Computed values

We ran transition-state theory on r²SCAN+rVV10 on the reaction O-H* + HfCl4 → O-HfCl3* + HCl at a full inhibitor layer of methanethiol (bound by MeSH + OH* → CH3S* + H2O; 3.3 per nm²), less one molecule per cell, on amorphous HfO2 with 6.7 OH per nm² (1.19 nm² cell, gas at 10 Pa) (remark: not checked against measurements; from a constrained structure, not a true saddle; one patch of a glass that a learned potential made; with estimated vibrations) and found that its log10 of the forward prefactor in s⁻¹ at 250 °C, with the adsorbed state as the initial state is 12.7, its common logarithm of the forward reaction rate coefficient (per second, from the adsorbed state) at 250 °C is 3.4 and its log10 of the fraction of impinging molecules that react at 250 °C is -0.1. We ran transition-state theory on r²SCAN+rVV10 on the reaction SiH3(NiPr2) → SiH2(NiPr2)* + H* (SiH3(NiPr2) = (diisopropylamino)silane) at a full inhibitor layer of aniline (bound by aniline → C6H6N* + ½ H2; 2.7 per nm²), less one molecule per cell, on pristine W(110) (1.48 nm² cell, gas at 10 Pa) (remark: not checked against measurements; with estimated vibrations) and found that its log10 of the forward prefactor in s⁻¹ at 250 °C, with the adsorbed state as the initial state is 13.1 and its common logarithm of the forward reaction rate coefficient (per second, from the adsorbed state) at 250 °C is 11.3. When the reaction O-[C3H9Si]* + Mo(MeCp)(CO)2(NO) → O-Mo(CO)2(NO)* + [C3H9Si]MeCp (Mo(MeCp)(CO)2(NO) = dicarbonyl(methylcyclopentadienyl)(nitrosyl)molybdenum) at a full inhibitor layer of (dimethylamino)trimethylsilane (bound by SiMe3(NMe2) + H* → SiC3H9* + C2H7N; 2.8 per nm²) on a-SiO2 (4.1 OH/nm²) (1.45 nm² cell, gas at 10 Pa) is calculated with transition-state theory on r²SCAN+rVV10 (remark: not checked against measurements; from a constrained structure, not a true saddle; one patch of a glass that a learned potential made; the slab has a lower form; with estimated vibrations), the log10 of the forward prefactor in s⁻¹ at 250 °C, with the adsorbed state as the initial state is 12.8 and the common logarithm of the forward reaction rate coefficient (per second, from the adsorbed state) at 250 °C is -26.9. We ran transition-state theory on r²SCAN+rVV10 on the reaction [C5H7O2]* + Mo(cht)(CO)3 → [C5H7O2]Mo(cht)(CO)2* + CO (Mo(cht)(CO)3 = tricarbonyl(cycloheptatriene)molybdenum) at a full inhibitor layer of acetylacetone (enol) (bound by Hacac → C5H7O2* + ½ H2; 3.4 per nm²), less one molecule per cell, on bare TiN(100) (1.78 nm² cell, gas at 10 Pa) (remark: not checked against measurements; a spectator ligand has slipped on or left its metal; with estimated vibrations) and found that its log10 of the forward prefactor in s⁻¹ at 250 °C, with the adsorbed state as the initial state is 13.1 and its common logarithm of the forward reaction rate coefficient (per second, from the adsorbed state) at 250 °C is -5.6. When the reaction Ru(EtCp)2 → Ru(EtCp)* + EtCp* (Ru(EtCp)2 = bis(ethylcyclopentadienyl)ruthenium) at a full inhibitor layer of butyltrihydroxysilane (bound by Si(nBu)(OH)3 → SiC4H11O3* + ½ H2; 5.4 per nm²) on bare Cu(111) (1.48 nm² cell, gas at 10 Pa) is calculated with transition-state theory on r²SCAN+rVV10 (remark: not checked against measurements; a surface atom is drawn up, over an unknown barrier; from a constrained structure, not a true saddle; the reference layer relaxed to a lower form; with estimated vibrations), the log10 of the forward prefactor in s⁻¹ at 250 °C, with the adsorbed state as the initial state is 13.9 and the common logarithm of the forward reaction rate coefficient (per second, from the adsorbed state) at 250 °C is -30.8. We ran transition-state theory on r²SCAN+rVV10 on the reaction Si-H* + Ru(tmm)(CO)3 → Si-Ru(CO)3(tmm·H)* (Ru(tmm)(CO)3 = tricarbonyl(trimethylenemethane)ruthenium) at a full inhibitor layer of (dimethylamino)trimethylsilane (bound by SiMe3(NMe2) + H* → SiC3H9* + C2H7N; 3.4 per nm²) on Si(100)-(2×1) surface with one OH and one H per dimer and all OH groups aligned on one side of the row (1.18 nm² cell, gas at 10 Pa) (remark: not checked against measurements; a surface atom is drawn up, over an unknown barrier; an electron may have moved between the precursor and the surface; from a constrained structure, not a true saddle; its electronic state is in doubt; other bonds change too; with estimated vibrations) and found that its log10 of the forward prefactor in s⁻¹ at 250 °C, with the adsorbed state as the initial state is 12.4 and its common logarithm of the forward reaction rate coefficient (per second, from the adsorbed state) at 250 °C is -48.3. When the reaction Ru(EtCp)2 → C14H17Ru* + H* (by C-H scission; Ru(EtCp)2 = bis(ethylcyclopentadienyl)ruthenium) at a full inhibitor layer of octylphosphonic acid (bound by OctPO3H2 → PC8H18O3* + ½ H2; 5.7 per nm²) on pristine Ru(0001) (1.57 nm² cell, gas at 10 Pa) is calculated with transition-state theory on r²SCAN+rVV10 (remark: not checked against measurements; a structure isn't fully relaxed; a surface atom is drawn up, over an unknown barrier; from a constrained structure, not a true saddle; with estimated vibrations), the log10 of the forward prefactor in s⁻¹ at 250 °C, with the adsorbed state as the initial state is 12.8 and the common logarithm of the forward reaction rate coefficient (per second, from the adsorbed state) at 250 °C is -103.8. We ran transition-state theory on r²SCAN+rVV10 on the reaction Mo(CO)6 → Mo(CO)5* + CO* at a full inhibitor layer of butyltrihydroxysilane (bound by Si(nBu)(OH)3 → SiC4H11O3* + ½ H2; 5.2 per nm²) on pristine Mo(110) (1.54 nm² cell, gas at 10 Pa) (remark: not checked against measurements; an inhibitor lifts off the surface, over an unknown barrier; from a constrained structure, not a true saddle; includes a rearrangement of the surface; other bonds change too; the inhibitors move aside, over an unknown barrier; the reference layer relaxed to a lower form; with estimated vibrations) and found that its log10 of the forward prefactor in s⁻¹ at 250 °C, with the adsorbed state as the initial state is 9.0 and its common logarithm of the forward reaction rate coefficient (per second, from the adsorbed state) at 250 °C is -54.6.